First-principles data

Within r2SCAN, LiBrO₄·H₂O(10-1) surface (C2/c) (top layer O, then BrO₂H) is found to have an energy of occupied surface states above the valence band maximum of 0.44 eV and an average surface stress (f_xx + f_yy)/2 (positive in tension) of 0.2 N/m.
Within r2SCAN, the (001) surface of Ba3Sn2O7 (I4/mmm) (ending in O over Ba) is found to have an energy of occupied surface states above the valence band maximum of 0.11 eV and an average surface stress (f_xx + f_yy)/2 (positive in tension) of 1.3 N/m.
Within r2SCAN, M'-TaYO₄(10-1) surface (P2/c) (top layer O, then O and YTa) is found to have an energy of occupied surface states above the valence band maximum of 0.61 eV and an average surface stress (f_xx + f_yy)/2 (positive in tension) of 2.0 N/m.
The (102) surface of Gd3BiO7 (P-1) (ending in 3 O over 3 O and O) was studied in r2SCAN, where its energy of occupied surface states above the valence band maximum equals 0.40 eV, its depth of empty surface states below the conduction band minimum equals 0.13 eV and its average surface stress (f_xx + f_yy)/2 (positive in tension) equals 2.1 N/m.
Within r2SCAN, CrScY₂S₆(010) surface (P2₁/c) (top layer S, then S and Y) is found to have an energy of occupied surface states above the valence band maximum of 0.15 eV, a depth of empty surface states below the conduction band minimum of 0.24 eV and an average surface stress (f_xx + f_yy)/2 (positive in tension) of 0.6 N/m.
The (010) surface of NaCaBe2(BO3)2F (Cc) (ending in Be2O (out of Be2B2O2) over F, O, O, B2O (out of Be2B2O2) and O) was studied in r2SCAN, where its energy of occupied surface states above the valence band maximum equals 1.12 eV, its depth of empty surface states below the conduction band minimum equals 0.26 eV and its average surface stress (f_xx + f_yy)/2 (positive in tension) equals 0.8 N/m.
BaSnAs₂O₈(100) surface (C2/m) (top layer O, then O) was studied in r2SCAN, where its energy of occupied surface states above the valence band maximum equals 1.22 eV, its depth of empty surface states below the conduction band minimum equals 0.18 eV and its average surface stress (f_xx + f_yy)/2 (positive in tension) equals 0.8 N/m.
C₄H₈CuN₄O₈(11-1) surface (C2/c) (top layer O (out of HO₃), then N, H, O, HO₂ (out of HO₃) and H) was studied in r2SCAN+rVV10, where its energy of occupied surface states above the valence band maximum equals 0.12 eV and its average surface stress (f_xx + f_yy)/2 (positive in tension) equals 0.0 N/m.
Within r2SCAN, α-AlCaF₅(10-2) surface (C2/c) (top layer F, then CaAlF₃) is found to have an energy of occupied surface states above the valence band maximum of 0.13 eV, a depth of empty surface states below the conduction band minimum of 0.47 eV and an average surface stress (f_xx + f_yy)/2 (positive in tension) of 0.8 N/m.
ZnMgO₂(110) surface (Pmc2₁) (top layer ZnMgO2, then ZnMgO2) was studied in r2SCAN, where its energy of occupied surface states above the valence band maximum equals 0.34 eV and its average surface stress (f_xx + f_yy)/2 (positive in tension) equals -1.2 N/m.
Within r2SCAN, the (010) surface of K(H2SO4)(HSO4) (P21/c) (ending in 2 O over half a plane of K and S) is found to have an energy of occupied surface states above the valence band maximum of 0.17 eV and an average surface stress (f_xx + f_yy)/2 (positive in tension) of 0.3 N/m.
Within r2SCAN+rVV10, the (11-20) surface of Y2AgAuS4 (P-6m2) (ending in Y2AgAuS4 over Y2AgAuS4) is found to have an energy of occupied surface states above the valence band maximum of 0.18 eV and an average surface stress (f_xx + f_yy)/2 (positive in tension) of 0.5 N/m.
Fe₃Ba₄Se₁₀(011) surface (P2₁/c) (top layer Se, then Ba and Se) was studied in r2SCAN+rVV10, where its energy of occupied surface states above the valence band maximum equals 0.17 eV, its depth of empty surface states below the conduction band minimum equals 0.17 eV and its average surface stress (f_xx + f_yy)/2 (positive in tension) equals 0.3 N/m.
Within r2SCAN, Nb₂CaO₆(100) surface (Pbcn) (top layer O, then Nb) is found to have an energy of occupied surface states above the valence band maximum of 0.32 eV, a depth of empty surface states below the conduction band minimum of 0.11 eV and an average surface stress (f_xx + f_yy)/2 (positive in tension) of -1.6 N/m.
CaMnB₂O₆(10-11) surface (R-3) (top layer O, then a half-occupied layer of Ca and B) was studied in r2SCAN+U, where its energy of occupied surface states above the valence band maximum equals 0.46 eV, its depth of empty surface states below the conduction band minimum equals 0.95 eV and its average surface stress (f_xx + f_yy)/2 (positive in tension) equals 0.8 N/m.
Within r2SCAN+rVV10, Al₂Ba₃S₆(001) surface (C2/c) (top layer Ba, then S) is found to have an energy of occupied surface states above the valence band maximum of 0.36 eV and an average surface stress (f_xx + f_yy)/2 (positive in tension) of 0.4 N/m.